Calculated properties

| formula | symmetry | functional | result |
|---|---|---|---|
| Pt4Cd3Al | P4/mmm | r²SCAN | interband ε2 (3 eV) 10; interband ε2 (5 eV) 6.4 |
| C26H39Cl2N2O4Y | C2 | r2SCAN+rVV10 | elastic constant (C46) -1.1 GPa |